We ran PBE on the Si4TaTi (110) surface in C2/m, #12 (6.9 Å thin film) and found that its mean nearest-neighbor separation is 2.483 Å, its separation of the film's two opposite outermost atomic planes is 5.725 Å and its minimum nearest-neighbour distance is 2.386 Å.
We ran SevenNet-0 (machine-learned potential) on the monoclinic aluminum orthoniobate (100) surface (17.4 Å thin film) and found that its surface energy σ is 1.31 J m-2.
When a sheet of WMoS4 in Cm (2 layers) is calculated with r2SCAN+rVV10 (remark: doubtful), the IP is 5.57 eV.
When the Si_As defect in AsNbPTa in Imm2, #44 (on 1 of 9 sublattice sites) is calculated with PET-MAD-S 1.6 (machine-learned potential), the substitution energy is 0.63 eV.
When GeNiPtSi in P4mm, #99 is calculated with PBEsol, the enthalpy of formation is -0.40 eV/atom.
We ran PBEsol on the GaP6Sb (11-20) surface in R3m, #160 (7.3 Å thin film) and found that its theoretical energy band gap is 0.51 eV.
We ran PBE on the AuCuGe2 (10-10) surface in P-3m1, #164 (6.9 Å thin film) and found that its mean nearest-neighbor separation is 2.496 Å, its separation of the film's two opposite outermost atomic planes is 5.007 Å and its minimum nearest-neighbour distance is 2.420 Å.
When IrO8V3 in P2/m, #10 is calculated with BLYP, the magnetic moment per atom is 0.18 μ_B/atom.